HfSnS2Te2 [P3m1], neutral Te-on-S antisite (site 1 of 4), 36-atom cell by rVV10 -> mean outward relaxation of the nearest neighbours around the defect 0.136 Å, maximum displacement of a host atom from its unrelaxed position 0.152 Å
chalcopyrite AgAlTe<sub>2</sub>, substitutional rhenium impurity at the silver site, 1 in 8 by DFT-PBEsol (remark: doubtful) -> substitution energy E<sub>sub</sub> 4.61 eV
cadmium zinc oxide CdZn<sub>4</sub>O<sub>5</sub> [I-4], (100) face, 11.0 Å film by r2SCAN+D4 -> ionization energy 6.05 eV
intermetallic MgCu<sub>5</sub> (100) surface [C2/m], 3.9 Å film by WC (remark: doubtful: it includes the strain energy of another functional's geometry) -> specific surface energy 2.21 J m-2
delafossite LaCuO2 [R-3m], Cr substituting for Cu, 1 in 8 by PBEsol+U -> total spin moment m<sub>s</sub> of the cell 4.999 μ_B
BrH<sub>2</sub>ISr<sub>2</sub> [P4mm], substitutional tellurium impurity at the bromine site, 1 in 4 by TM -> computed widest band gap in the vicinity of the Fermi level 2.454 eV, computed energy gap between occupied and unoccupied states 0.161 eV
intermetallic Ir<sub>2</sub>CoNi [I4/mmm], substitutional zinc impurity at the cobalt site, 20% Zn by DFT-r2SCAN (remark: doubtful) -> total spin moment m<sub>s</sub> of the cell 16.16 μ_B
copper iridium aluminum oxide Cu<sub>7</sub>IrAl<sub>8</sub>O<sub>16</sub> [C2/m], middle pair by Hartree-Fock -> total spin moment m<sub>s</sub> of the cell 4 μ_B
magnesium silicide Mg<sub>2</sub>Si [P4/nmm], (100) face, 10.3 Å film by r2SCAN+rVV10 (remark: doubtful: it includes the strain energy of another functional's geometry) -> specific surface energy 0.97 J m-2
cesium silver gold bromide Cs<sub>8</sub>AgAuBr<sub>6</sub> [Immm] by DFT-r2SCAN -> effective mass of electrons 0.62 m₀
thallium manganese tin chloride Tl<sub>2</sub>MnSnCl<sub>6</sub> [R-3], (10-10) face, 8.6 Å film by DFT-HSE06 (remark: not the ground state) -> electron affinity 2.58 eV
magnesium lanthanum yttrium nitride MgLa<sub>2</sub>YN [P4/mmm], neutral lanthanum vacancy, 30-atom cell by AM05 -> DOS near E<sub>F</sub> (about ±0.4 eV) 0.870 states/eV per atom
vanadium molybdenum germanide VMoGe<sub>4</sub> [Cmme] by DFT-HSE06 -> volume per atom 14.6 Å³/atom
Cs4FeO3 [P-1], neutral O interstitial, 32-atom cell, from the pure elements by DFT (LDA) (remark: doubtful: it includes the strain energy of another functional's geometry) -> E<sub>f</sub> -3.34 eV
O<sub>2</sub>Si [P1], substitutional niobium impurity at the silicon site (site 2 of 4), 12.5% Nb by DFT-PBEsol -> lattice parameter along the a axis 5.088 Å, cell length b 7.005 Å, c lattice constant 7.182 Å, average distance from the dopant site to its 4 nearest neighbors 1.911 Å, relative change in mean atomic volume 2.956 %
intermetallic TaW<sub>5</sub>Mo<sub>6</sub> (001) surface [Immm], 13.4 Å film by DFT-r2SCAN -> computed energy band gap 0.00 eV